First-principles data

According to r²SCAN+SOC, the Pd3RhSc4(110) surface (P4/mmm) (film 4.5 angstroms in thickness) has a density of states within about 0.2 eV of the Fermi level of 0.724 states/eV per atom.

According to optPBE-vdW, the Ga5Sr(10-10) surface (P6/mmm) (film 11.8 angstroms in thickness) (remark: doubtful) has a density of states within about 0.2 eV of the Fermi level of 0.547 states/eV per atom.